Calculated properties

| formula | space group | system | method | remark | substitution energy [eV] |
|---|---|---|---|---|---|
| Ga2Al5P7 | R3m | silicon incorporated on the phosphorus sublattice (site 5 of 7), 1-in-21 replacement | PET-OMat-S (machine-learned potential) | - | 2.49 |
| BaAgTeF | P4/nmm | zinc incorporated on the silver sublattice, 1-in-8 replacement | vdW-DF3-opt2 | doubtful: it includes the strain energy of another functional's geometry | 1.00 |
| Hf3TaN4 | Pmm2 | Ti substituting for Hf (site 2 of 3), 1 in 12 | PET-OMat-S (machine-learned potential) | - | 0.19 |
| magnesium metavanadate | C2/c | copper incorporated on the magnesium sublattice, 1-in-4 replacement | r²SCAN | - | 5.17 |